Computed values

At the HSE06 hybrid DFT level, trigonal In₃Pd₂ (P-3m1, #164) (uniaxial strain ∥ [0001]: +2.4%) shows an average DOS within approximately ±0.2 eV of the Fermi level of 0.244 states/eV per atom and a uniaxial stress σ (positive in tension) of 2.270 GPa.
According to DFT (PBEsol), trigonal BaLi₂Se₂ (P-3m1, #164) has a cell volume per atom of 25 Å³ per atom.
At the HSE06 hybrid DFT level, trigonal Mn₂CaP₂ (P-3m1, #164) (uniaxial strain ∥ [0001]: +1.5%) (remark: doubtful; without LO-TO splitting) shows a highest-frequency Γ mode without LO–TO splitting of 274 1/cm.
At the r2SCAN+D3(BJ) level, trigonal NaGeAs (P3m1, #156) shows a cell volume per atom of 23 Å³ per atom.
At the rVV10 level, monoclinic PbB₂SO₂F₂ (Cm, #8) (remark: doubtful: the cell and its end members may not have kept one structure) shows an alloy formation enthalpy from the P31m parent compounds PbB₂O₃F₂ and PbB₂S₃F₂ of 38.86 meV/atom.
At the HSE06 hybrid DFT level, CaCoF6 (R-3m) (on the lattice of BaCoF6) shows a net spin moment of 0.6 μB/atom.
According to PET-OMAD-S (machine-learned potential), trigonal magnesium phosphide (P-3m1, #164) has a ΔE_f of -0.6 eV/atom. When Mg3P2 (Ia-3) is measured, the formation enthalpy is -464.42 kJ/mol, or -0.96269 eV/atom (298 K).
According to DFT-LDA, tetragonal PtRh₂Pd (I-4m2, #119) has an average DOS within approximately ±0.2 eV of the Fermi level of 1.722 states/eV per atom and a Fermi velocity averaged over the Fermi surface of 3.147 10⁵ m/s.